Within LDA, Pb₂SnS₂Te in P3̄m1, no. 164 (at p = 6 GPa) is found to have an atomic volume of 24.3 Å3/atom.

Within HSE03, ZrTiPd in P4/nmm, no. 129 is found to have a minimum optical phonon frequency ω_min at the Γ point (imaginary modes negative) of 81.16 1/cm.